DFT results

- a single Pt adatom on Pt(111) with a quarter monolayer of N: r²SCAN+rVV10 (remark: not checked against measurements; the program warned about an electronic state; the added element's arrangement is assumed) hopping diffusion barrier in the easiest direction 0.388 eV
- a single V adatom on monolayer 1T-HfS2: rev-vdW-DF2 (remark: the same calculation in r2SCAN+rVV10 missed its lab check on barriers) hopping diffusion barrier in the easiest direction 1.002 eV
- single H atom adsorbed on monolayer hexagonal BN: DFT-PBEsol (remark: the same calculation in r2SCAN+rVV10 missed its lab check on barriers) hopping diffusion barrier in the easiest direction 0.133 eV
- single Na adatom on Cl-terminated Si(111) (one Cl per surface Si atom): DFT-PBEsol (remark: the same calculation in r2SCAN+rVV10 missed its lab check on barriers) hopping diffusion barrier in the easiest direction 0.143 eV
- a single Zr adatom on Ir(111): DFT-PBEsol (remark: the same calculation in r2SCAN+rVV10 missed its lab check on barriers) hopping diffusion barrier in the easiest direction 0.405 eV
- Co/Cu(100) (single Co adatom, 0.25 ML Cl): r²SCAN+rVV10 (remark: not checked against measurements; the added element's arrangement is assumed) hopping diffusion barrier in the easiest direction 0.331 eV
- single Ta atom adsorbed on Rh(111) at a biaxial strain of −1.5%: RPBE (remark: not checked against measurements) hopping diffusion barrier in the easiest direction 0.368 eV
- Al adatom (single) on Al(111), top layer Al_3Co in composition: RPBE (remark: not checked against measurements; the adatom is partly embedded, or the surface buckles under it; probably depends on the cell's size; the clean slab's structure differs between functionals; the added element's arrangement is assumed) hopping diffusion barrier in the easiest direction 1.315 eV
- single B atom adsorbed on the pristine β-Mo2N(001) surface: r²SCAN+rVV10 (remark: this method missed its lab check on barriers; the slab's magnetism may be an artefact) hopping diffusion barrier in the easiest direction 2.566 eV
- single Os atom adsorbed on W(100): DFT-PBEsol (remark: the same calculation in r2SCAN+rVV10 missed its lab check on barriers) hopping diffusion barrier in the easiest direction 2.014 eV, hopping diffusion barrier in the second easiest direction 2.136 eV, barrier for exchange with a surface atom 1.680 eV
- isolated Mn_ad on Ru(0001) (biaxial tension, ε = 1.5%): DFT-PBEsol (remark: not checked against measurements) hopping diffusion barrier in the easiest direction 0.232 eV
- individual tungsten adatom on a two-monolayer pseudomorphic niobium film on Mo(110): DFT-PBEsol (remark: not checked against measurements; the added element's arrangement is assumed) hopping diffusion barrier in the easiest direction 0.409 eV
- isolated Pt adatom on monolayer WSe2 under 3% biaxial tensile strain: rev-vdW-DF2 (remark: the same calculation in r2SCAN+rVV10 missed its lab check on barriers) hopping diffusion barrier in the easiest direction 0.688 eV
- Ag monomer on bare GaAs(110): HSE06//r²SCAN+rVV10 (remark: the same calculation in r2SCAN+rVV10 missed its lab check on barriers) hopping diffusion barrier in the easiest direction 0.299 eV, hopping diffusion barrier in the second easiest direction 0.729 eV
- single Ni adatom on bare CoSi2(111), ending in a Si-Co-Si trilayer: rev-vdW-DF2 (remark: the same calculation in r2SCAN+rVV10 missed its lab check on barriers) hopping diffusion barrier in the easiest direction 1.651 eV
- single silver adatom on bare WC(0001) ending in W: RPBE (remark: the same calculation in r2SCAN+rVV10 missed its lab check on barriers) hopping diffusion barrier in the easiest direction 0.114 eV